Calculated properties

tetragonal KCd₂AlS₄ (space group I-42m, no. 121) was studied in AM05, where its harmonic mean of the directional hole effective masses equals 1.250 mₑ.

Within DFT-PBEsol, K3YLu2Te6 (space group C2/m) is found to have a harmonic mean of the directional hole effective masses of 0.294 mₑ, a G_H of 19.09 GPa, a Young's modulus (Voigt–Reuss–Hill average) of 47.45 GPa, a highest zone-center phonon frequency of the computed cell of 164.6 cm^-1, an excess enthalpy over a mechanical mixture of R-3m KLuTe₂ and R-3m KYTe₂ of 0.495 meV/atom and a Poisson's ratio (Voigt–Reuss–Hill average) of 0.243.

Within mBEEF, orthorhombic Rb₂TlNO₄ (space group Imm2, no. 44) (remark: doubtful) is found to have a harmonic mean of the directional hole effective masses of 2.701 mₑ.

Within SCAN, cubic NaZnIrH₆ (space group F-43m, no. 216) is found to have a harmonic mean of the directional hole effective masses of 0.712 mₑ.

Within r²SCAN+D4, trigonal Ba₂SeH₂ (space group P-3m1, no. 164) is found to have a harmonic mean of the directional hole effective masses of 0.710 mₑ.

Within DFT-PBEsol, BeAg2SiTe4 (space group I-4) is found to have a harmonic mean of the directional hole effective masses of 0.205 mₑ, a G_H of 20.96 GPa, a Young's modulus (Voigt–Reuss–Hill average) of 55.64 GPa, a second-order elastic constant C11 of 74.62 GPa and a second-order elastic constant C12 of 44.70 GPa.

Within DFT-r2SCAN, rhombohedral ordered Hg₀.₆Zn₀.₄S (space group R3m, no. 160) is found to have a harmonic mean of the directional hole effective masses of 0.189 mₑ.

Within MN15-L, tetragonal ordered Mg₀.₅Hg₀.₅SiAs₂ (space group I-4, no. 82) is found to have a harmonic mean of the directional hole effective masses of 0.321 mₑ.

Within r²SCAN+D4, rhombohedral CaAgTeCl (space group R-3m, no. 166) is found to have a harmonic mean of the directional hole effective masses of 0.560 mₑ.

Within DFT-r2SCAN, monoclinic TiSiO₄ (space group P2/c, no. 13) (remark: doubtful) is found to have a harmonic mean of the directional hole effective masses of 1.639 mₑ.

hexagonal RbY₂TlSe₄ (space group P-6m2, no. 187) was studied in SCAN+rVV10, where its harmonic mean of the directional hole effective masses equals 0.718 mₑ.

cubic Fr₂KYCl₆ (space group Fm-3m, no. 225) was studied in MS1 (remark: doubtful), where its harmonic mean of the directional hole effective masses equals 2.771 mₑ.

tetragonal ordered Ba₀.₅Sr₀.₅PbO₂ (space group P4/mmm, no. 123) was studied in HSE03, where its harmonic mean of the directional hole effective masses equals 0.175 mₑ.

Within DFT (LDA), trigonal Al₆AsN₅ (space group P31m, no. 157) (remark: doubtful) is found to have a harmonic mean of the directional hole effective masses of 1.587 mₑ.

Within r²SCAN+D4, orthorhombic CaLuNO (space group Pmma, no. 51) is found to have a harmonic mean of the directional hole effective masses of 0.519 mₑ.

Within r²SCAN+SOC, hexagonal NaScCdH₆ (space group P-6, no. 174) is found to have a harmonic mean of the directional hole effective masses of 1.714 mₑ.

tetragonal YScAs₂O₈ (space group I-4m2, no. 119) was studied in mBJ, where its harmonic mean of the directional hole effective masses equals 3.422 mₑ.

Within SOGGA, rhombohedral AgRhS₂ (space group R3m, no. 160) is found to have a harmonic mean of the directional hole effective masses of 1.659 mₑ, a G_H of 32.00 GPa, a Young's modulus (Voigt–Reuss–Hill average) of 87.65 GPa, an energy per atom referenced to the R-3m structure of 26.72 meV/atom and a Poisson's ratio (Voigt–Reuss–Hill average) of 0.369.

orthorhombic K₂NaBr₃ (space group Immm, no. 71) was studied in TASK, where its harmonic mean of the directional hole effective masses equals 2.084 mₑ.

Within PBEsol+D3(BJ), trigonal Li₃H₂F (space group P-3m1, no. 164) is found to have a harmonic mean of the directional hole effective masses of 1.027 mₑ.

rhombohedral ordered Sn₁.₅GeSi₀.₅N₄ (space group R3m, no. 160) was studied in DFT-PBEsol, where its harmonic mean of the directional hole effective masses equals 0.643 mₑ, its G_H equals 138.7 GPa, its Young's modulus (Voigt–Reuss–Hill average) equals 341.2 GPa, its second-order elastic constant C11 equals 408.7 GPa and its second-order elastic constant C12 equals 116.1 GPa.

Within v2-sregTM, rhombohedral ordered Mg₁.₅Zn₀.₅SiO₄ (space group R-3m, no. 166) (remark: doubtful) is found to have a harmonic mean of the directional hole effective masses of 1.400 mₑ.

BaCaC4N4S4 (space group C2) was studied in AK13 (remark: doubtful), where its harmonic mean of the directional hole effective masses equals 3.598 mₑ.

Within TASK, Li12Bi3Sb (space group Pm-3m) is found to have a harmonic mean of the directional hole effective masses of 0.292 mₑ.